Simulation summary

We ran EV93 on a (1 0 0)-oriented surface of monoclinic Cd3Zn3S4Se2 (C2, No. 5) (12.1 Å thick film) and found that its ionization potential is 5.6 eV.
When a (11-20)-oriented surface of rhombohedral AgTlO2 (R-3m, No. 166) (3.4 Å thick film) is calculated with MGGAC, the ionization potential is 5.6 eV.